Calculated properties

Crystal & Case & Functional & Remark & Result \\
\hline
low-density amorphous InGaZnO$_{4}$ (5.24 g/cm³) & 15 O atoms (those within 4 Å of the defect) at an O vacancy holding one H (charge -1; as H on metal; the missing O was bonded to 2 In and 1 Zn; nearest metals In at 1.5 Å, In at 1.8 Å, Zn at 2.1 Å, Ga at 3.3 Å and Zn at 3.5 Å) & DFT (r2SCAN) & not checked against measurements; a learned potential made the glass; it may ionize in a larger cell; metals trap two of the electrons, and in HSE06 such forms are almost never as stable as charge +1; without the cell's charged background, about 0.2 eV higher per unit of positive charge & average initial-state O 1s core-level binding energy shift relative to the same atoms in the defect-free structure 0.01 eV \\
amorphous 2:1:3 indium-gallium-zinc oxide & O atom (bonded to 2 In, 1 Ga and 1 Zn; to 1 In, 1 Ga and 1 Zn without the defect; 2.88 Å from the defect) at interstitial H (charge -1; as a hydroxyl; nearest metals Zn at 2.5 Å, Zn at 2.6 Å, Zn at 2.6 Å, Ga at 2.7 Å and In at 2.7 Å) & DFT (r2SCAN) & such values missed their lab check; a learned potential made the glass; it may ionize in a larger cell; metals trap two of the electrons, and in HSE06 such forms are almost never as stable as charge +1 & nuclear quadrupole coupling constant C_Q of ¹⁷O -4.03 MHz; quadrupole asymmetry parameter η 0.57 \\
α-cristobalite SiO$_{2}$(101) slab bearing 4.9 single silanols (≡Si-OH) per square nanometer of surface & band of the B-O stretch of O bonded to B and Si (mixed with the B-O stretch of O bonded to B and Hf; one mode per cell) at the reacting site after the step B-O-H* + HfCl4 → B-O-HfCl3* + HCl (earlier: BCl3 binds at O-H and loses Cl as HCl, then H2O replaces the grafted group's Cl with OH, releasing HCl (twice)), A$_{cell}$ = 1.6 nm² & r2SCAN+rVV10 & such values missed their lab check in r2SCAN+rVV10; the product may have lower forms & ω$_{harm}$ 1466 1/cm; vibrational wavenumber in the harmonic approximation with hydrogen exchanged for deuterium 1462 1/cm \\
GaN & B dopant on a Ga site adjacent to an In dopant on a Ga site, charge 0, C1 symmetry, atom: the defect's B, with 4 N as neighbours & DFT (r2SCAN) & the defect has a further local mode, which wasn't calculated & Einstein wavenumber ν̃_E in the stiffest direction with the remaining atoms held fixed 670 1/cm; middle principal Einstein frequency of the atom with the rest of the lattice held fixed 621 1/cm; Einstein wavenumber along the softest principal axis (all other atoms fixed) 594 1/cm \\
zinc-blende SiC & N dopant on a C site adjacent to a missing Si atom, most stable configuration of each charge state & hybrid DFT (HSE06) & the spin is unsure; not checked against measurements & (0/-1) charge transition level above the VBM at -1.5% hydrostatic volume change 1.561 eV; (0/-1) charge transition level above the VBM at +1.5% hydrostatic volume change 1.606 eV; charge transition level ε(0/-1) relative to the VBM at -2% biaxial strain in the (001) plane, most favorable defect orientation 1.473 eV; charge transition level ε(0/-1) relative to the VBM at +2% biaxial strain in the (001) plane, most favorable defect orientation 1.489 eV; (0/-1) charge transition level above the VBM at -1% strain under uniaxial stress along [110], most favorable defect orientation 1.507 eV; (0/-1) charge transition level above the VBM at +1% strain under uniaxial stress along [110], most favorable defect orientation 1.550 eV \\
NH$_{3}$-promoted aqueous hydrolysis of SiH$_{3}$-H at the Si-H bond & extra explicit waters: 3, etchant: 1 M, mechanism: associative & LC-ωPBE-D3(BJ)/SMD//B3LYP-D4 & this method missed its lab check; the change with temperature is unreliable; rough, as its top isn't a saddle & log₁₀(k$_{TST}$/s⁻¹) per bond (80 °C, [etchant] = 1 M) -2.3 \\
alpha-Al$_{2}$O$_{3}$ & Ca dopant on an Al site adjacent to a Hf dopant on an Al site, charge +2, spin 1, about C1 symmetry, nucleus: Al with 6 O at 1.79 to 2.20 Å, 2.2 Å from the atom with the most spin & hybrid DFT (HSE06) & the isotropic part lacks core polarization & isotropic ²⁷Al HFCC -11.2 MHz; b(²⁷Al) = (A$_{∥}$ − A$_{iso}$)/2 0.26 MHz \\
formation of MoH(GeH3)(CO)5 from Mo(CO)5 and GeH4 by gas-phase oxidative addition & - & ωB97M-V on a saddle from the learned potential OrbMol-v2 & not checked against measurements; DFT didn't confirm this saddle & electronic energy of the transition structure in step 2 of the 2-step singlet mechanism referenced to the isolated reactants 196.9 kJ/mol \\
wet-etch reaction in which liquid water breaks the Si-Si bond of silicon modeled as a SiH$_{2}$(SiH$_{3}$)-SiH$_{3}$ cluster & etchant at 1 mol/L, no additional explicit waters, direct adduct-free path & ωB97M-V/C-PCM//B3LYP-D4 & this method missed its lab check; the change with temperature is unreliable & lg(k/s⁻¹) per bond from Eyring theory in pure H2O at 80 °C -14.4; lg(k/s⁻¹) per bond from Eyring theory in pure H2O at 160 °C -10.1 \\
germanium monovacancy near the interface of GeO$_{2}$ with the (001) face of germanium & 0.1 Å into the amorphous GeO2 from interface 2, at a site bonded to 1 Ge + 3 O, Fermi level at the VBM of Ge, against Ge & DFT (r2SCAN) & one site in one model; the defect moves or rebonds away from this site; not checked against measurements & defect formation energy in charge state -1 2.16 eV; defect formation energy in charge state -2 2.40 eV \\
single Ru atom adsorbed on monolayer 1T-HfSe$_{2}$ & - & transition-state theory on rev-vdW-DF2 & the same calculation in r2SCAN+rVV10 missed its lab check on barriers; assumes that the spin changes freely along the path; the prefactor is assumed, and may be tenfold off & rate constant k$_{hop}$(25 °C) per path, easiest direction 1500 s⁻¹; rate constant k$_{hop}$(100 °C) per path, easiest direction 160000 s⁻¹; rate constant k$_{hop}$(250 °C) per path, easiest direction 3.6e+07 s⁻¹; rate constant k$_{hop}$(400 °C) per path, easiest direction 7.7e+08 s⁻¹ \\
β-Si$_{3}$N$_{4}$ & C dopant on a Si site adjacent to a Ti dopant on a Si site, total spin moment of 1 μB in the -1 charge state and 0 μB in the -2 charge state, with a metastable structure in the -1 charge state & HISS & the spin is unsure; a lower electronic state was found; such values missed their lab check & vertical optical transition energy for electron ionization at q = -2 4.22 eV; photon energy of vertical emission on hole capture at charge -2, if radiative 2.41 eV \\